Calculated properties

IMgScSe2 in #119 by MACE-MPA-0 (machine-learned potential) => lowest optical phonon at the zone centre (negative if imaginary) 50.27 cm⁻¹
Ga2LiSc2 in #127 by PBE => lowest optical phonon at the zone centre (negative if imaginary) 80.15 cm⁻¹
AuLiSn2 in #164 by PET-OMat-S (machine-learned potential) => lowest optical phonon at the zone centre (negative if imaginary) 94.32 cm⁻¹
C4Si3Sn in #160 by PET-OMAD-S (machine-learned potential) => lowest optical phonon at the zone centre (negative if imaginary) 112.3 cm⁻¹
LuO8V2Y in #119 by PBE => lowest optical phonon at the zone centre (negative if imaginary) 100.9 cm⁻¹, mean electronic relative permittivity 4.260
CuSn4 in #68 by r2SCAN => lowest optical phonon at the zone centre (negative if imaginary) 36.12 cm⁻¹
BiLa4Sb in #107 by PET-MAD-S 1.6 (machine-learned potential) => lowest optical phonon at the zone centre (negative if imaginary) -59.84 cm⁻¹
Hf2N5NbTi2 in #44 by SevenNet-0 (machine-learned potential) => lowest optical phonon at the zone centre (negative if imaginary) -59.07 cm⁻¹